First-principles data

compound, system, functional, remark, result
vitreous GeSe2, one HF molecule, transition-state theory on r²SCAN on r²SCAN+rVV10 geometries, "not checked against measurements; a learned potential made the glass; may hold only below about 10^4 Pa; uncertain by an order of magnitude or more; a real film may be far more permeable; in some cells a lower path may be missing, or what the saddle joins is unconfirmed, or the top is approximate, as no saddle converged", "base-10 logarithm of the dilute-gas permeability P in mol/(m s Pa) at 25 °C, median across 5 cells -17.1"
amorphous Hf2Si2O5N2, one H2O molecule, transition-state theory on r²SCAN+rVV10, "not checked against measurements; a learned potential made the glass; may hold only below about 10^-5 Pa; for the intact gas, which may also react with the glass; may be too low, as a cell with no path isn't counted; uncertain by an order of magnitude or more; a real film may be far more permeable; in some cells the gas reacts beyond the saddle, or a lower path may be missing", "base-10 logarithm of the dilute-gas permeability P in mol/(m s Pa) at 25 °C, median across 4 cells -47.5"
"BSG (Si30B8O72, B:Si = 4:15)", "one NH3 molecule, at one cell's bottleneck, in a ring of 7 Si and 7 O atoms, centred 1.27 Å from the nearest atom of the undisturbed glass, closest contact H to O 1.86 Å", transition-state theory on r²SCAN+rVV10, not checked against measurements; the glass is a bond-switching model; a lower path may be missing; uncertain by an order of magnitude or more; a real film may be far more permeable, "log10(P in mol/m/s/Pa) for the given cell, dilute-gas regime, 200 °C -23.9; log10(P in mol/m/s/Pa) for the given cell, dilute-gas regime, 400 °C -21.4; log10(P in mol/m/s/Pa) for the given cell, dilute-gas regime, 900 °C -18.8"